the reaction MoO(C6H6)* → Mo(C6H6)* + O* on Mo(110) by rev-vdW-DF2 (remark: this method puts whole depositions too far uphill) -> reaction energy (each species adsorbed separately) -0.17 eV
adsorbate reaction SiCH₃* + H* ⟶ CH₄* + Si* on the (111) surface of iridium by r2SCAN+rVV10//rev-vdW-DF2 (remark: not checked against measurements) -> reaction energy (each species adsorbed separately) 1.09 eV
the reaction RuHCl3* → RuCl3* + H* on Ru(0001) by RPBE//rev-vdW-DF2 (remark: this method puts whole depositions too far uphill) -> reaction energy (each species adsorbed separately) 0.16 eV
amorphous SiO₂ surface bearing 4.1 OH groups per nm², reaction O-H* + O-AlMe(OiPr)* → (O)2Al(OiPr)* + CH4 (later ligand exchange; following O-H* + AlMe2(OiPr) → O-AlMe(OiPr)* + CH4; the grafted Al is bonded to one O and one OH of the surface), A = 1.45 nm² per surface cell by RPBE//r2SCAN+rVV10 (remark: not checked against measurements; one patch of a glass that a learned potential made) -> reaction energy (to the separated products) -0.34 eV, reaction energy (to the separated products, at the best site found) -0.32 eV
CCCHCH(O)O* → CHCC* + HCOO* on W(110) by rev-vdW-DF2 (remark: not checked against measurements) -> reaction energy (each species adsorbed separately) 0.17 eV
the reaction NH3* + Cl* → NH2* + HCl* on Al/Sc-terminated Al3Sc(111) by optB88-vdW//rev-vdW-DF2 (remark: not checked against measurements) -> reaction energy (each species adsorbed separately) 1.38 eV
H-transfer step from adsorbed CH₃NCH₂ to the Cu(111) surface, CH₃NCH₂* → CH₃NCH* + H* by rev-vdW-DF2 (remark: not checked against measurements) -> reaction energy (each species adsorbed separately) 0.37 eV
clean Si(001)-(2×1) under −3.0% biaxial strain, reaction Ge (second layer) + Si (top layer) → Ge (top layer) + Si (second layer) (direct exchange between the top two layers; the two bonded atoms swap places directly, with no adatom or vacancy to help), A = 2.22 nm² per surface cell by r2SCAN+rVV10 (remark: not checked against measurements; a bare dimer is flat rather than buckled in some state) -> reaction energy -0.37 eV
the reaction CNH2* → NH2* + C* on Rh(111) precovered with 4.0 C per nm², 1.01 nm² cell by RPBE//rev-vdW-DF2 (remark: not checked against measurements) -> reaction energy (each species adsorbed separately) 1.11 eV
Si(111), with one F on each top Si atom, etch step (*Si)3SiF + ClF(g) → (*Si)2SiF2 + *SiCl (ClF breaking the Si-Si back bond), 1.15 nm² cell by RPBE//r2SCAN+rVV10 (remark: not checked against measurements; a ligand bridges two atoms, which the equation doesn't show; other bonds change too) -> reaction energy (from the separated reactants to the product) -1.44 eV
SiBrI₂* → SiI₂* + Br* on C49 TiSi₂(021) (Si-terminated, a < c < b setting) by optB88-vdW//rev-vdW-DF2 (remark: not checked against measurements; the surface itself rearranges; an adsorbate has partly split) -> reaction energy (each species adsorbed separately) -0.51 eV
transfer of one chlorine atom from adsorbed Al(N(CH₃)₂)Cl₂ to the Al/Rh-terminated RhAl(110) surface leaving adsorbed Al(N(CH₃)₂)Cl by rev-vdW-DF2 (remark: this method puts whole depositions too far uphill) -> reaction energy (each species adsorbed separately) -0.13 eV
reaction Ti(N(CH3)2)2(C2H5)Cl* + H* → Ti(N(CH3)2)2Cl* + C2H6* on Al-terminated γ-TiAl(110) by RPBE//rev-vdW-DF2 (remark: this method puts whole depositions too far uphill) -> reaction energy (each species adsorbed separately) -0.99 eV